DFT results

Task: estimate the r2SCAN+rVV10//rev-vdW-DF2 result for the reaction CF3C(O)2CHC(CF3)O* → hfac* + O* on Ru(0001) (hfac: hexafluoroacetylacetonate) (remark: the same calculation in rev-vdW-DF2 missed its lab check).
Answer: activation barrier from the adsorbed reactant 0.35 eV

Task: estimate the RPBE//rev-vdW-DF2 result for SiH2* → SiH* + H* on the Si/Ti-terminated C54-TiSi2(131) surface (lattice parameters a < b < c) (remark: not checked against measurements).
Answer: reaction energy (each species adsorbed separately) 0.09 eV

Task: estimate the r2SCAN result for C substituting for O next to S substituting for O in monoclinic hafnium oxide (C1-symmetric defect at the 3-fold O site, q = +1).
Answer: bond length C-S (at the defect) 1.726 Å and net spin moment 1 μB

Q: What does r2SCAN give for the polar Pca2₁ phase of Hf0.5Zr0.5O2 with 6.25 cat.% Mg and compensating vacancies on 3.12% of O sites (fully relaxed, one Hf15Zr15Mg2O62 special quasirandom structure (SQS), single-domain, x_1 along the long axis and x_3 along P, with P referenced to fluorite) (remark: not checked against measurements)?
A: The piezoelectric constant d33 is -0.6 pm/V, the piezoelectric constant d31 is -1.8 pm/V, the piezoelectric constant d32 is -2.2 pm/V, the piezoelectric constant d15 is -0.7 pm/V, the piezoelectric constant d24 is 9.1 pm/V and the piezoelectric constant d33,f of a clamped film (along c) is -1.78 pm/V.

Q: What does r2SCAN+rVV10 give for an inhibitor layer of methanesulfonic acid (bound by MeSO3H + NH2* → CH3SO3* + NH3) on amorphous Si3N4 with 4.3 NH2 and 4.3 NH per nm² (1.16 nm² cell, 0.9 molecules per nm²) (remark: one patch of a glass that a learned potential made; the slab has a lower form)?
A: The mean length of the O-Si bonds to the surface is 1.73 Å, the mean Bader charge of a molecule's largest adsorbed fragment is -0.90 e and the change in the cell's dipole moment from the uninhibited surface (positive if its positive end points outward) is -0.17 e Å.

Task: estimate the ωB97M-V/C-PCM//B3LYP-D4 with no outer waters and a literature proton hydration energy result for the aqueous equilibrium [MoO3(OH)]⁻ ⇌ [MoO4]²⁻ + H⁺ (remark: the same calculation in ωB97M-V/SMD missed its lab check).
Answer: pKa at 25 °C 13.1

Task: estimate the rev-vdW-DF2 result for the loss of one O atom from adsorbed CH3C(N)NC(CH2)O to the Cu(111) surface, leaving CH3C(N)NCCH2* and O* (remark: this method missed its lab check).
Answer: activation barrier from the adsorbed reactant 1.41 eV

Task: estimate the a collision-limit estimate on ωB97M(2)//PBE0-D3(BJ) result for the gas-phase reaction Si(NHiPr)(OMe)3 → Si(OMe)3 + NHiPr (remark: not checked against measurements).
Answer: log10 of an upper bound on the high-pressure rate constant in s⁻¹ (200 °C) -30.9, log10 of an upper bound on the high-pressure rate constant in s⁻¹ (300 °C) -21.9 and log10 of an upper bound on the high-pressure rate constant in s⁻¹ (400 °C) -15.6

Q: What does B2GP-PLYP-D3(BJ)//ωB97X-D3(BJ) give for gaseous Ta(SH)2⁻ (triplet, anion of: bis(sulfanyl)tantalum) (remark: the singlet is spin-contaminated, so the true gap is probably about twice this; a ground state's spin is unsure)?
A: The electronic energy of the singlet relative to the triplet is 0.18 eV.

Q: What does r2SCAN+rVV10//rev-vdW-DF2 give for the loss of one H atom from adsorbed BH2Cl to the Ni(111) surface, leaving BHCl* and H* (remark: not checked against measurements)?
A: The reaction energy (each species adsorbed separately) is -0.02 eV.

Task: estimate the TASK on r2SCAN geometries result for Sc-doped ZnO (P63mc, 2.78% of Zn sites substituted, 1.2×10²¹ cm⁻³) (periodic charge-neutral doping, pristine r2SCAN lattice constants, SOC not included) (remark: the same calculation in HSE06 missed its lab check).
Answer: computed change in the band gap on doping (between the host-like band edges) 0.007 eV

Task: estimate the HSE06 on r2SCAN geometries result for an O atom (bonded to 3 Ga; 2.85 Å from the defect) at an O vacancy (charge +2; the missing O was bonded to 2 In and 2 Ga; nearest metals In at 2.1 Å, Ga at 2.4 Å, Ga at 2.5 Å, In at 2.5 Å and Ga at 3.6 Å) in amorphous In-Ga oxide (In:Ga = 1:2) (remark: such values missed their lab check; a learned potential made the glass).
Answer: quadrupole coupling C_Q of ¹⁷O 6.28 MHz

Q: What does HSE06 on r2SCAN geometries give for a Ga atom (bonded to 6 O; 3.51 Å from the defect) at an O vacancy holding one H (charge -1; as H on metal; the missing O was bonded to 1 In, 1 Ga and 1 Zn; nearest metals Ga at 1.8 Å, Zn at 2.1 Å, In at 2.6 Å, Zn at 2.7 Å and Zn at 3.3 Å) in amorphous InGaZnO4 (remark: such values missed their lab check; a learned potential made the glass; it may ionize in a larger cell; metals trap two of the electrons, and in HSE06 such forms are almost never as stable as charge +1; includes a lasting rearrangement of the glass)?
A: The quadrupole coupling C_Q of ⁷¹Ga is 17.5 MHz.

Task: estimate the HSE06 ΔSCF on r2SCAN+rVV10 geometries result for a surface Si atom (bonded to 2 Si, and to Cl and P of the adsorbate; 0.1 Å below the adsorbate-free surface's top heavy atom) beside reacted PCl3 (split into P (on Si) and 3 × Cl (on Si)) on bare Si(100) p(2×2) surface with tilted dimers (areal coverage of 0.85 per square nanometer) (remark: its lab check passed, but had no case like this; other products may be lower).
Answer: core-level Si 2p3/2 binding energy (from the vacuum level of the adsorbate-free surface, calibrated to one measured line) 105.40 eV and core-level Si 2p3/2 binding-energy shift (relative to the substrate's own line) 1.10 eV

Task: estimate the PBEsol result for orthorhombic Pd2Ga (Pnma) (r²SCAN geometry, b < a < c setting).
Answer: ballistic conductance per area (across the (001) plane) 0.626 ×10¹⁵ S/m², ballistic conductance per area (across the (100) plane) 0.411 ×10¹⁵ S/m², ballistic conductance per area (across the (010) plane) 0.600 ×10¹⁵ S/m², ballistic conductance per area (across the (110) plane) 0.545 ×10¹⁵ S/m², ballistic conductance per area (across the (101) plane) 0.502 ×10¹⁵ S/m² and ballistic conductance per area (across the (011) plane) 0.635 ×10¹⁵ S/m²

Q: What does HSE06+D3(BJ) give for an O vacancy near the interface of amorphous HfO2 on monolayer WS2 (5.2 Å into the amorphous HfO2 from interface 1, at a site bonded to 4 Hf) (remark: one site in one model; one charge is only metastable; includes a wider rearrangement of the stack; not converged with the cell's size; a lower structure may be missing; this method missed its lab check)?
A: The transition level above valence band of monolayer WS2 (+2/+1) is 3.84 eV, the transition level below conduction band of monolayer WS2 (+2/+1) is -1.77 eV, the transition level above valence band of amorphous HfO2 (+2/+1) is 5.13 eV, the transition level below conduction band of amorphous HfO2 (+2/+1) is 0.42 eV, the transition level above valence band of monolayer WS2 (+2/0) is 2.99 eV and the transition level below conduction band of monolayer WS2 (+2/0) is -0.92 eV.

Q: What does ωB97X-D3(BJ) give for gaseous RuH(PF3)3⁺ (singlet, cation of: hydridotris(trifluorophosphine)ruthenium)?
A: The zero-point energy is 1.159 eV.

Q: What does r2SCAN+rVV10 give for HfO2 (polar orthorhombic, No. 29) doped with Lu and Nb on 12.5% and 12.5% of the cation sites respectively (fully relaxed, single Hf24Lu4Nb4O64 SQS)?
A: The effective coordination number of O is 3.3 and the mean bond length of O is 2.123 Å.

Task: estimate the LAK + Boltzmann transport with a constant relaxation time result for orthorhombic CaNiIn2 (Cmcm) (structure optimized with r2SCAN, axes chosen so that b > c > a) (remark: the same calculation in r2SCAN missed its lab check on Hall coefficients for a constant mean free path; a component's sign depends on the scattering that is assumed).
Answer: ordinary weak-field Hall coefficient at 295 K (negative if electron-like) (field along a) 0.993 ×10⁻¹⁰ m³/C, ordinary weak-field Hall coefficient at 295 K (negative if electron-like) (field along b) 3.14 ×10⁻¹⁰ m³/C, ordinary weak-field Hall coefficient at 295 K (negative if electron-like) (field along c) -0.148 ×10⁻¹⁰ m³/C and ordinary weak-field Hall coefficient at 295 K (negative if electron-like) (averaged over directions) 1.33 ×10⁻¹⁰ m³/C

Q: What does RPBE//rev-vdW-DF2 give for surface decomposition of SiI2CH3* to SiICH3* + I* on the Si termination of tetragonal-phase WSi2(112)?
A: The activation barrier from the adsorbed reactant is 0.35 eV.

Task: estimate the HSE06 result for P at an interstitial site in β-molybdenum disilicide (remark: a lower state may be missing; a further charge may be stable; this method missed its lab check).
Answer: highest stable charge 0.00 e

Q: What does PBEsol + Kubo-Greenwood give for amorphous Ir80B20 (melt-quenched, atoms at rest) (remark: the same calculation in r2SCAN missed its lab check on glasses; a learned potential made the glass)?
A: The residual resistivity is 105 μΩ cm.

Q: What does r2SCAN with HSE06 band edges give for Hf substituting for Y in monoclinic YAl3N4 (Cm) (ordered alloy, chemical potentials referenced to the elemental phases) (remark: not checked against measurements)?
A: The formation energy with Fermi level in mid gap is -1.68 eV and the most stable charge with Fermi level in mid gap is 1 e.

Q: What does LAK on r2SCAN geometries give for an In atom (bonded to 5 O; 3.89 Å from the defect) at an O vacancy (charge +2; the missing O was bonded to 1 Ga and 3 Zn; nearest metals Ga at 1.8 Å, Zn at 2.0 Å, Zn at 2.2 Å, Zn at 2.7 Å and In at 3.6 Å) in amorphous 2:1:2 indium-gallium-zinc oxide (remark: such values missed their lab check, which had only other elements; a learned potential made the glass; the sign means little, as η is near 1)?
A: The quadrupole coupling C_Q of ¹¹⁵In is -245 MHz.